Calculated properties

calcium squarate (CaC4O4) (space group I4_1/amd, No. 141), (110) facet, 9.7 Å film
functional: r²SCAN
γ_surf: 0.43 J m⁻²

Cu3Al (space group P3m1), (11-20) surface, 4.0 Å film
functional: HSE
remark: doubtful: it includes the strain energy of another functional's geometry
γ_surf: 1.41 J m⁻²

AlNbO4 (space group I41md), (110) surface, 9.1 Å film
functional: LDA
remark: doubtful: it includes the strain energy of another functional's geometry
γ_surf: 1.25 J m⁻²

BaAl2Sn2 (space group I4/mmm, No. 139), (100) facet, 4.7 Å film
functional: GGA-PBEsol
γ_surf: 0.68 J m⁻²

SrNi4Sn2 (space group I4/mcm, No. 140), (101) facet, 5.5 Å film
functional: SevenNet-l3i5 (machine-learned potential)
γ_surf: 0.97 J m⁻²

cobalt phosphoselenide (CoPSe) (space group P2_13, No. 198), (001) facet, 8.3 Å film
functional: LDA
remark: doubtful: it includes the strain energy of another functional's geometry
γ_surf: 1.33 J m⁻²

WCo (space group R-3m), (11-20) surface, 5.4 Å film
functional: GGA-PBEsol
γ_surf: 2.81 J m⁻²

ThPt2B2C (space group I4/mmm, No. 139), (100) facet, 7.6 Å film
functional: PET-MAD-S 1.6 (machine-learned potential)
γ_surf: 2.05 J m⁻²

YCoGe2 (space group Cmcm, No. 63), (100) facet, 8.2 Å film
functional: r2SCAN+rVV10
γ_surf: 1.66 J m⁻²

La2PtSn2 (space group C2/m, No. 12), (010) facet, 7.0 Å film
functional: rev-vdW-DF2
remark: doubtful: it includes the strain energy of another functional's geometry
γ_surf: 1.19 J m⁻²

CsAuSe3 (space group C2/c, No. 15), (001) facet, 10.6 Å film
functional: r2SCAN+rVV10
γ_surf: 0.23 J m⁻²

Yb2OS2 (space group P2_1/c, No. 14), (010) facet, 10.0 Å film
functional: GGA-PBEsol
γ_surf: 1.26 J m⁻²

InGaAsSb (space group P4mm), (110) surface, 13.4 Å film
functional: GGA-PBEsol
γ_surf: 0.30 J m⁻²

ScB4 (space group P4/mbm, No. 127), (100) facet, 3.5 Å film
functional: GGA-PBEsol
γ_surf: 2.16 J m⁻²

Zr2AuAg (space group P4/mmm), (110) surface, 4.3 Å film
functional: EAM (force field)
γ_surf: 1.35 J m⁻²

IrRhPd (space group P-3m1, No. 164), (10-10) facet, 9.4 Å film
functional: LDA
remark: doubtful: it includes the strain energy of another functional's geometry
γ_surf: 3.03 J m⁻²

Sr3RuC4 (space group C2/m, No. 12), (010) facet, 9.4 Å film
functional: PET-OMat-S (machine-learned potential)
γ_surf: 0.84 J m⁻²

Pd3NiCu2 (space group P4/mmm, No. 123), (110) facet, 4.1 Å film
functional: r²SCAN
remark: doubtful: it includes the strain energy of another functional's geometry
γ_surf: 1.67 J m⁻²

AlBP2 (space group Pmn2_1, No. 31), (100) facet, 15.5 Å film
functional: LDA
remark: doubtful: it includes the strain energy of another functional's geometry
γ_surf: 0.64 J m⁻²

MgLa2Co2 (space group Immm, No. 71), (010) facet, 11.4 Å film
functional: rMS-RPBEl
remark: doubtful: it includes the strain energy of another functional's geometry
γ_surf: 0.86 J m⁻²

Sc2NiIn2Sn4 (space group Cmmm, No. 65), (110) facet, 12.4 Å film
functional: GGA-PBEsol
γ_surf: 1.02 J m⁻²

Ga3PAs2 (space group C2221), (110) surface, 5.3 Å film
functional: r2SCAN+SOC
remark: doubtful: it includes the strain energy of another functional's geometry
γ_surf: 0.98 J m⁻²

WNi4 (space group I4/m, No. 87), (101) facet, 11.9 Å film
functional: r2SCAN+rVV10
γ_surf: 3.47 J m⁻²

Zr2TiNbN4 (space group P4mm, No. 99), (110) facet, 4.4 Å film
functional: GGA-PBEsol
γ_surf: 1.49 J m⁻²